formula, symmetry, system, theory, specific surface energy [J/m2]
CuTaO3, R-3, (0001) surface, r²SCAN, 0.20